Computed values

Q: What does r2SCAN + T-matrix and Boltzmann transport give for a bromine atom occupying an oxygen lattice site in alpha-Al2O3 (R-3c, No. 167) ([defect] = 1×10²⁰ cm⁻³, q = +1, ignoring scattering from mobile carriers) (remark: this method missed its lab check on dopants that give free carriers)?
A: The mean phonon-defect scattering rate from the mass change alone (2 THz) is 0.47 ns⁻¹, the mean phonon-defect scattering rate from the mass change alone (3 THz) is 3.3 ns⁻¹, the mean phonon-defect scattering rate from the mass change alone (4 THz) is 19 ns⁻¹, the mean phonon-defect scattering rate from the mass change alone (6 THz) is 140 ns⁻¹, the mean phonon-defect scattering rate from the mass change alone (8 THz) is 71 ns⁻¹ and the mean phonon-defect scattering rate from the mass change alone (12 THz) is 30 ns⁻¹.

Q: What does HSE06 on r2SCAN geometries give for an O atom (bonded to 1 Ga and 2 Zn; 3.30 Å from the defect) at interstitial H (charge -1; as H on metal; nearest metals Zn at 1.6 Å, In at 2.1 Å, Zn at 2.8 Å, In at 3.0 Å and Ga at 3.3 Å) in amorphous InGaZnO4 (remark: such values missed their lab check; a learned potential made the glass; usually not the lowest form at this charge)?
A: The quadrupole coupling C_Q of ¹⁷O is 3.32 MHz.

Q: What does PBEsol give for off-center Cl on Sc's site in ScSi (Cmcm, No. 63) (remark: not checked against measurements)?
A: The formation energy relative to that of Cl's most stable site (extreme Sc-rich limit, where a native defect costs no energy) is 6.14 eV, the formation energy relative to that of Cl's most stable site (extreme Si-rich limit, where a native defect costs no energy) is 0.00 eV and the formation energy relative to that of Cl's most stable site (chemical potentials midway between their two extremes) is 2.73 eV.

Q: What does optB88-vdW//rev-vdW-DF2 give for the reaction CH2CH* → CH2C* + H* on Si-terminated ZrSi2(021) (axes c < a < b) (remark: not checked against measurements)?
A: The reaction energy (each species adsorbed separately) is 0.30 eV.

Q: What does r2SCAN+rVV10 give for atomic N adsorbed on α-quartz SiO2(0001) with 9.7 geminal silanols per nm² (coverage 0.70 per nm²) (remark: at best metastable, as a reacted form is lower in r2SCAN+rVV10)?
A: The deformation energy of the surface is 0.00 eV, the interaction energy of the deformed adsorbate and surface is -0.12 eV, the nonlocal dispersion term of the adsorption energy is -0.07 eV and the zero-point energy change on adsorption is 0.01 eV.

Task: estimate the binary-encounter-Bethe (BEB) theory on Hartree-Fock orbitals with an ωB97M-V threshold result for gaseous ZrHF3 (name: trifluorohydridozirconium) (remark: not checked against measurements; Hartree-Fock's electronic state may differ from DFT's).
Answer: electron-impact ionization rate coefficient (Maxwellian electrons, kT = 2 eV) 4.9e-17 m³/s, electron-impact ionization rate coefficient (Maxwellian electrons, kT = 3 eV) 5.3e-16 m³/s, electron-impact ionization rate coefficient (Maxwellian electrons, kT = 5 eV) 4.6e-15 m³/s and electron-impact ionization rate coefficient (Maxwellian electrons, kT = 10 eV) 3.1e-14 m³/s

Task: estimate the r2SCAN-D4//rev-vdW-DF2 result for gaseous V2F6O2 in the saturated vapor over solid VOF3 (layered, space group P21/c, Z = 4 per primitive cell) (remark: the same calculation in rev-vdW-DF2 missed its lab check on differences between like compounds; melting and decomposition are ignored; the volume may be wrong, to judge by measurements).
Answer: mole fraction (at the temperature where the vapor pressure is 1 Torr) 3.8e-07

Q: What does HSE06 give for a Si atom (bonded to 4 C at 1.86 to 1.95 Å; 1.5 Å into the 4H-SiC from the interface at the C face (000-1) of 4H-SiC) in a stack of Al2O3/4H-SiC(0001) (remark: one small model of the interface)?
A: The intrinsic-atomic-orbital (IAO) charge of Si (ground state) is 1.03 e.